Calculated properties

compound & system & functional & remark & result \\
\hline
Co interstitial in a-Ta2O5 & charge +3, Fermi level at mid-gap, mean over cells' lowest sites & PBEsol on r2SCAN geometries & not checked against measurements; a learned potential made the glass & solution energy relative to bulk Co 0.95 eV; solution energy relative to a free Co atom -4.87 eV \\
amorphous HfO2 with 6.7 F per nm² & F atom (bonded to C; one of 6 alike) of intact adsorbed hexafluoroacetylacetone (enol), coverage 0.84 per nm² & r2SCAN ΔSCF on r2SCAN+rVV10 geometries & not checked against measurements; one small patch, and a learned potential made the glass; the surface is metastable, as it has a lower form; a bond of the surface opens & ΔE_B(F 1s) vs. F bonded to C in gas-phase Hhfac, mean of 6 alike atoms -0.91 eV; initial-state part of the F 1s shift (relative to F bonded to C in gaseous Hhfac, a mean over 6 such atoms) 0.05 eV; final-state (screening) part of the F 1s shift (relative to F bonded to C in gaseous Hhfac, a mean over 6 such atoms) -0.96 eV \\
gaseous Y(OMe)3 & name: trimethoxoyttrium & G0W0@ωB97X-D3(BJ)//ωB97X-D3(BJ) & not checked against measurements & binding energy of occupied level 1, counted from the highest, with levels of like energy grouped 9.7 eV; binding energy of occupied level 2, counted from the highest, with levels of like energy grouped 10.1 eV; binding energy of occupied level 3, counted from the highest, with levels of like energy grouped 14.1 eV; binding energy of occupied level 4, counted from the highest, with levels of like energy grouped 14.7 eV; binding energy of occupied level 5, counted from the highest, with levels of like energy grouped 14.9 eV; binding energy of occupied level 6, counted from the highest, with levels of like energy grouped 21.2 eV \\
Mg substituting for Hf in a TiN(001)/monoclinic HfO2(010)/TiN(001) stack carrying 7.5 extra O atoms per nm² & 3.1 Å from the electrode's outer plane at interface 1, in the monoclinic HfO2, at a site bonded to 7 O, 9.4×10¹³ per cm² & PBEsol & one site in one model & number of electrons transferred from the defect to the electrode (Bader) -0.62; QTAIM atomic charge of Mg 1.75 e \\
thermal ALD of Ni on Ni(111) from Ni(Me-amd)2, then O3 & doses: 10 Pa for 2 s then 100 Pa for 10 s, with 5 s purges, Me-amd: N,N'-dimethylacetamidinate & a mean-field microkinetic model on rev-vdW-DF2 (worse than guessing on published processes) & this model missed its lab check; the growth of metal is probably false, as such processes give oxides; may miss an oxide, with no Hubbard U; the model has no sink for the precursor's carbon, so any that stays limits growth; saturation is unsure, as dense layers rebuild the surface; no growth of Ni, with solid NiO favoured; that may be false, as this functional puts deposition too far uphill & net growth per cycle of nickel at a deposition temperature of 100 °C 0.00 atoms/nm² \\
single palladium adatom at an A-type step, with its square microfacet, on Cu(111) & - & transition-state theory on PBEsol with r2SCAN+rVV10's prefactor & the same calculation in r2SCAN+rVV10 missed its lab check on barriers; the prefactor is assumed, and may be tenfold off & step-edge exchange rate per path for adatom descent at 25 °C 3.1e+07 s⁻¹; step-edge exchange rate per path for adatom descent at 100 °C 2.9e+08 s⁻¹; step-edge exchange rate per path for adatom descent at 250 °C 3.5e+09 s⁻¹; step-edge exchange rate per path for adatom descent at 400 °C 1.4e+10 s⁻¹ \\
NH2NH/Pt(111) & - & optB88-vdW//rev-vdW-DF2 & the same calculation in rev-vdW-DF2 missed its lab check & ΔE_form (ref. NH3(g) and H2(g)) 0.85 eV \\
gallium mononitride & substitutional K on the Ga site, charge +1, spin 3/2, about Cs symmetry, nucleus: Ga with 4 N at 1.93 to 1.95 Å, 1.95 Å from the atom with the most spin & HSE06 & a state with opposed spins is lower; the ground state is unsure & C_Q(⁶⁹Ga) 20.6 MHz; quadrupole asymmetry parameter 0.01; integrated spin magnetization in the atom's Voronoi volume -0.008 electrons; integrated s spin density inside the atomic PAW sphere -0.005 electrons; net p-electron spin within the atom's projector augmented-wave sphere -0.013 electrons; d-projected spin magnetization within the atom's PAW sphere 0.007 electrons \\
cation-codoped polar orthorhombic Hf0.5Zr0.5O2 containing Y (9.38% of cation sites) and V (9.38% of cation sites) & stress-free, one quasi-random Hf13Zr13Y3V3O64 cell, single domain, axis 1 the long one and 3 along the polarization as counted from fluorite & r2SCAN & not checked against measurements; the polar phase is strongly distorted; functionals disagree widely & effective d33,f of a film clamped by its substrate, along c -8.03 pm/V \\
an O vacancy with added NH near the interface of amorphous HfO2 on amorphous SiO2 & 1.2 Å into the amorphous HfO2 from interface 1 & HISS & one site in one model; a nearby site is lower; a lower state of another sort isn't counted; a lower structure may be missing; the passivant doesn't stay bonded at the defect; includes a wider rearrangement of the stack; not checked against measurements & NH-radical binding energy (bound if >0), q = +2 before and after binding 2.80 eV \\
amorphous gallium-zinc oxide (2:1 Ga:Zn) & O atom (bonded to 2 Ga and 1 Zn; 3.47 Å from the defect) at interstitial H (charge -1; as a hydroxyl; nearest metals Ga at 2.4 Å, Ga at 2.4 Å, Ga at 2.6 Å, Ga at 2.9 Å and Ga at 3.0 Å) & LAK on r2SCAN geometries & such values missed their lab check; a learned potential made the glass; metals trap two of the electrons; includes a lasting rearrangement of the glass & nuclear quadrupole coupling constant C_Q of ¹⁷O 4.88 MHz \\
Ga_Si near the a-SiO2/a-InGaZnO4 interface & 1.8 Å into the amorphous SiO2 from interface 2, at a site bonded to 4 O & HISS & one site in one model; shallow levels aren't counted & q(E_F = E_VBM), a-InGaZnO4 1 e; q at E_F = E_CBM of amorphous InGaZnO4 -1 e \\